{"compound": "ErPt3", "space_group": "Pm-3m", "method": "r²SCAN", "real part of the dielectric function at 633 nm": 17, "absorptive part ε2 of the complex permittivity for 633 nm light": 15}
{"compound": "HfMoAl6", "space_group": "P4/mmm, no. 123", "method": "r²SCAN", "real part of the dielectric function at 633 nm": 7.7, "absorptive part ε2 of the complex permittivity for 633 nm light": 25}
{"compound": "TiTa3Ir4", "space_group": "P4/mmm, no. 123", "method": "r²SCAN", "real part of the dielectric function at 633 nm": 14, "absorptive part ε2 of the complex permittivity for 633 nm light": 18}
{"compound": "Nb8Au", "space_group": "I4/mmm, no. 139", "method": "r²SCAN", "real part of the dielectric function at 633 nm": -9.8, "absorptive part ε2 of the complex permittivity for 633 nm light": 24}
{"compound": "Pd2NiAl", "space_group": "Fm-3m", "method": "r²SCAN", "real part of the dielectric function at 633 nm": 1.9, "absorptive part ε2 of the complex permittivity for 633 nm light": 13}
{"compound": "AgZn2In2", "space_group": "C2/c, no. 15", "method": "r²SCAN", "real part of the dielectric function at 633 nm": -26, "absorptive part ε2 of the complex permittivity for 633 nm light": 22}
{"compound": "Mg4RhCu", "space_group": "P4/mmm, no. 123", "method": "r²SCAN", "real part of the dielectric function at 633 nm": -8.4, "absorptive part ε2 of the complex permittivity for 633 nm light": 16}
{"compound": "Zr2Zn3Al", "space_group": "Pmm2, no. 25", "method": "r²SCAN", "real part of the dielectric function at 633 nm": 3.2, "absorptive part ε2 of the complex permittivity for 633 nm light": 18}
{"compound": "Sc3Mg2Pd3", "space_group": "Immm", "method": "r²SCAN", "real part of the dielectric function at 633 nm": -7.4, "absorptive part ε2 of the complex permittivity for 633 nm light": 7.7}
{"compound": "RhZn2", "space_group": "Cmcm, no. 63", "method": "r²SCAN", "real part of the dielectric function at 633 nm": -3.6, "absorptive part ε2 of the complex permittivity for 633 nm light": 19}
{"compound": "Sc2MgPd4Al", "space_group": "R-3m", "method": "r²SCAN", "real part of the dielectric function at 633 nm": -3.0, "absorptive part ε2 of the complex permittivity for 633 nm light": 5.9}
{"compound": "Tb3Pt2Ga9", "space_group": "Immm, no. 71", "method": "r²SCAN", "real part of the dielectric function at 633 nm": 3.7, "absorptive part ε2 of the complex permittivity for 633 nm light": 24}
{"compound": "Y2Zn3Ge", "space_group": "Fmmm", "method": "r²SCAN", "real part of the dielectric function at 633 nm": -1.5, "absorptive part ε2 of the complex permittivity for 633 nm light": 14}
{"compound": "CoCrS2", "space_group": "P-4m2, no. 115", "method": "r2SCAN+rVV10", "real part of the dielectric function at 633 nm": 7.6, "absorptive part ε2 of the complex permittivity for 633 nm light": 8.1}
{"compound": "Ca2CuZn", "space_group": "P4/mmm, no. 123", "method": "r²SCAN", "real part of the dielectric function at 633 nm": -3.3, "absorptive part ε2 of the complex permittivity for 633 nm light": 5.7}
{"compound": "wurtzite HgSe", "method": "r2SCAN+rVV10", "real part of the dielectric function at 633 nm": 9.7, "absorptive part ε2 of the complex permittivity for 633 nm light": 4.1}
{"compound": "Sc4Au5Zn", "space_group": "P4/mmm, no. 123", "method": "r²SCAN", "real part of the dielectric function at 633 nm": -2.1, "absorptive part ε2 of the complex permittivity for 633 nm light": 11}
{"compound": "Sc2NiPd", "space_group": "P4/mmm, no. 123", "method": "r²SCAN", "real part of the dielectric function at 633 nm": -2.5, "absorptive part ε2 of the complex permittivity for 633 nm light": 7.6}
{"compound": "BaSr2Ni", "space_group": "Cmcm, no. 63", "method": "r2SCAN+rVV10", "real part of the dielectric function at 633 nm": -5.7, "absorptive part ε2 of the complex permittivity for 633 nm light": 12}
{"compound": "Rh5Ga2Ge", "space_group": "Pbam, no. 55", "method": "r²SCAN", "real part of the dielectric function at 633 nm": -0.53, "absorptive part ε2 of the complex permittivity for 633 nm light": 33}
{"compound": "La2Pd3P4", "space_group": "P-4m2, no. 115", "method": "r²SCAN", "real part of the dielectric function at 633 nm": 6.7, "absorptive part ε2 of the complex permittivity for 633 nm light": 11}
{"compound": "YCuPb", "space_group": "P63mc, no. 186", "method": "r²SCAN", "real part of the dielectric function at 633 nm": 9.4, "absorptive part ε2 of the complex permittivity for 633 nm light": 37}
{"compound": "Sc3Cu2Ag", "space_group": "P4/mmm", "method": "r²SCAN", "real part of the dielectric function at 633 nm": -2.7, "absorptive part ε2 of the complex permittivity for 633 nm light": 7.1}
{"compound": "BaPtBi", "space_group": "C2/m, no. 12", "method": "r2SCAN+rVV10", "real part of the dielectric function at 633 nm": 3.0, "absorptive part ε2 of the complex permittivity for 633 nm light": 13}
{"compound": "Ba2InSbAs", "space_group": "P21/m, no. 11", "method": "r2SCAN+rVV10", "real part of the dielectric function at 633 nm": 10, "absorptive part ε2 of the complex permittivity for 633 nm light": 10}
{"compound": "Sc2AgZn3", "space_group": "Pmm2", "method": "r²SCAN", "real part of the dielectric function at 633 nm": -8.2, "absorptive part ε2 of the complex permittivity for 633 nm light": 11}
{"compound": "ordered Ba0.25Sr0.75Zn2", "space_group": "P3m1, no. 156", "method": "r²SCAN", "real part of the dielectric function at 633 nm": -4.2, "absorptive part ε2 of the complex permittivity for 633 nm light": 21}
{"compound": "NaTlAu2Te2", "space_group": "P-3m1, no. 164", "method": "r2SCAN+rVV10", "real part of the dielectric function at 633 nm": 12, "absorptive part ε2 of the complex permittivity for 633 nm light": 5.6}
{"compound": "YMgPt4", "space_group": "F-43m, no. 216", "method": "r²SCAN", "real part of the dielectric function at 633 nm": 0.22, "absorptive part ε2 of the complex permittivity for 633 nm light": 19}
{"compound": "Ta5Cu4Ge4", "space_group": "I4/m, no. 87", "method": "r²SCAN", "real part of the dielectric function at 633 nm": 3.5, "absorptive part ε2 of the complex permittivity for 633 nm light": 21}
{"compound": "Fe3Co3Ga2", "space_group": "Pmmm, no. 47", "method": "r²SCAN", "real part of the dielectric function at 633 nm": -2.2, "absorptive part ε2 of the complex permittivity for 633 nm light": 22}
{"compound": "LaNi3PtB", "space_group": "P6/mmm, no. 191", "method": "r²SCAN", "real part of the dielectric function at 633 nm": 4.1, "absorptive part ε2 of the complex permittivity for 633 nm light": 28}